Computed values

the reaction RhCp(CO)* → Rh(CO)* + (Cp)* on Si-terminated MnP-type RhSi(011) (axes b < a < c) by harmonic transition-state theory on r2SCAN+rVV10//rev-vdW-DF2 (remark: the same calculation in rev-vdW-DF2 missed its lab check on barriers; a much lower path may exist; DFT didn't follow the whole path) => log10 of the forward rate constant in s⁻¹ at 200 °C -2.2, log10 of the forward rate constant in s⁻¹ at 300 °C 0.1, log10 of the forward rate constant in s⁻¹ at 400 °C 1.8, 300 °C reverse rate constant per site at unit coverages, log10(k/s⁻¹) 3.1